Within r2SCAN, the point defect Au<sub>Ge</sub> in diamond-cubic Ge in Fd-3m, no. 227 (defect charge of -1) (remark: rough, as its electronic state depends on the k-points) is found to have a distance between Au and its 3 nearest Ge neighbours of 2.44 Å and an Au–Ge distance (4th nearest Ge atom) of 2.47 Å.
The reaction Si-F + H2 → Si-H + HF of one molecule with one Si-F bond in amorphous silicon oxyfluoride (SiOF) whose F atomic fraction is 7% (represented by Si<sub>36</sub>F<sub>8</sub>O<sub>68</sub>) (minimum encountered when sampling such bonds) was studied in rev-vdW-DF2 on r²SCAN+rVV10 geometries (remark: barely checked against measurements; the glass is a bond-switching model; probably about 0.2 eV too low, to judge by coupled cluster on molecules), where its TS energy (relative to the isolated molecule and bare glass) equals 2.35 eV.
the capture of a free electron by vapor-phase HfH<sub>3</sub>(SH) with dissociation to HfH<sub>3</sub>⁻ + SH was studied in PBE0-D3(BJ)//ωB97X-D3(BJ) (remark: not checked against measurements; a ground state's spin is unsure), where its 0 K thermochemical threshold energy equals 3.77 eV.
Within r²SCAN+rVV10//rev-vdW-DF2, the reaction Ta(CH3)Cl* → TaCl* + CH3* on N-terminated ε-TaN(10-11) (remark: the same calculation in rev-vdW-DF2 missed its lab check) is found to have an energy barrier for the surface reaction from the adsorbed initial state of 0.59 eV.
Within rev-vdW-DF2//r²SCAN+rVV10, bis(cyclopentadienyl)ruthenium adsorbed on amorphous Al2O3 with 7.2 OH per nm² (1.11 nm² cell) (remark: not checked against measurements; one patch of a glass that a learned potential made; the slab has a lower form) is found to have an adsorption energy for molecular (undissociated) adsorption, negative if favorable of -0.78 eV.
the gas-phase reaction Mo(OiPr)6 → Mo(OH)(OiPr)5 + propene was studied in PBE0-D3(BJ) (remark: not checked against measurements), where its single-step barrier height in enthalpy at 298 K equals 225.8 kJ mol⁻¹ and its entropy of activation at 298 K and 1 bar (one step) equals 4 J/(mol K).
pseudomorphic Ni on Pt(100) (1 monolayer) was studied in r²SCAN+rVV10, where its electronic work function (EWF) equals 4.53 eV, its nearest-neighbour distance between first-layer atoms and substrate Pt atoms equals 2.51 Å, its QTAIM (Bader) charge per atom of the first layer equals 0.31 e, its top-layer spin magnetic moment per atom (Hirshfeld, absolute value) equals 1.09 μB and its top-layer d-band centroid relative to the Fermi energy equals -1.84 eV.
Within rev-vdW-DF2, the reaction CH3N* → CH3* + N* on Al/Co-terminated CoAl(110) (remark: this method missed its lab check) is found to have an energy barrier for the surface reaction from the adsorbed initial state of 1.68 eV.
Within optB88-vdW//rev-vdW-DF2, the reaction cyclo[CH(SiH)CHCHCHCH]* → cyclo[CH(Si)CHCHCHCH]* + H* on Si-terminated TiSi(210) (axes b < c < a) (remark: the same calculation in rev-vdW-DF2 missed its lab check) is found to have an energy barrier for the surface reaction from the adsorbed initial state of 0.67 eV.
Within LAK ΔSCF on r²SCAN geometries, the nearest metal to an H on metal at interstitial H (charge -1) in amorphous InGaZnO4 (cooled at 270 K/ps) (remark: not checked against measurements; a learned potential made the glass; some sites aren't minima in HSE06; some sites include a lasting rearrangement of the glass; most sites probably have a lower form) is found to have a 1σ spread of the Zn 2p core-level binding-energy shift over 14 sites where that atom is Zn of 0.35 eV.
The reaction Hf(MeCp)2Me(OMe) → Hf(MeCp)2(OMe)* + Me* (Hf(MeCp)2Me(OMe) = methoxo(methyl)bis(methylcyclopentadienyl)hafnium) on bare Cu(111) (1.48 nm² cell, gas at 10 Pa) was studied in transition-state theory on optB88-vdW//r²SCAN+rVV10 (remark: r2SCAN+rVV10 missed its lab check on sticking probabilities; from a constrained structure, not a true saddle; the product can fall back, so it assumes a further step that takes 1 s; with estimated vibrations), where its log10 of the net rate per site in s⁻¹ at 150 °C, ignoring competing reactions equals -6.5, its log10 of the net rate per site in s⁻¹ at 250 °C, ignoring competing reactions equals -8.2, its log10 of the net rate per site in s⁻¹ at 350 °C, ignoring competing reactions equals -9.3 and its log10 of the net rate per site in s⁻¹ at 450 °C, ignoring competing reactions equals -10.1.
the gas-phase reaction [InMe2(OMe)]2 → 2 InMe2(OMe) was studied in a collision-limit estimate on CCSD(T)//PBE0-D3(BJ) (remark: not checked against measurements), where its log10 of the upper-bound first-order rate constant (s⁻¹) in the high-pressure limit at 200 °C equals -3.5, its log10 of the upper-bound first-order rate constant (s⁻¹) in the high-pressure limit at 300 °C equals 0.5 and its log10 of the upper-bound first-order rate constant (s⁻¹) in the high-pressure limit at 400 °C equals 3.4.
A surface N atom (bonded to H and 3 Al; level with the adsorbate-free surface's top heavy atom) beside reacted HF (split into F (on Al) and H (on N)) on clean (10-10) surface of AlN (at a coverage of 1.08/nm²) was studied in PBEsol ΔSCF on r²SCAN+rVV10 geometries (remark: its lab check passed, but had no case like this; other products may be lower), where its N 1s BE (vs. E<sub>vac</sub> of the adsorbate-free surface, one-point calibration to experiment) equals 402.45 eV and its nitrogen 1s core-electron binding energy shift (ΔCEBE) from the same level in the substrate equals 1.10 eV.
gaseous SnMeCl2 (name: dichloro(methyl)tin) was studied in binary-encounter-Bethe (BEB) theory on Hartree-Fock orbitals with an ωB97M-V threshold (remark: not checked against measurements), where its peak value of the total electron ionisation cross-section Q<sub>ion</sub> equals 12.9 Å² and its peak position of the electron-impact ionization cross section equals 66 eV.
Within B3LYP-D4/C-PCM, the second transition state in the aqueous cleavage of the Si-O bond of Si(OH)3-OH by HF (no further explicit waters, etchant at 1 mol/L, associative path; at this point: Si-O breaks) is found to have a Si–O distance to the leaving group of 2.187 Å and an absolute value of the imaginary frequency of 76 cm^-1.
Within r²SCAN ΔSCF on r²SCAN+rVV10 geometries, a C atom (in a molecule with no bond to the surface; bonded to 3 H and Si; one of 3 alike) of intact adsorbed SiMe3(NMe2) on a-SiO<sub>2</sub> functionalized with OH at 4.1 groups/nm² (at a coverage of 0.69/nm²) (remark: its lab check passed, but had no case like this; one small patch, and a learned potential made the glass; the surface is metastable, as it has a lower form) is found to have a C 1s BE (vs. E<sub>vac</sub> of the adsorbate-free surface, one-point calibration to experiment) of 289.43 eV.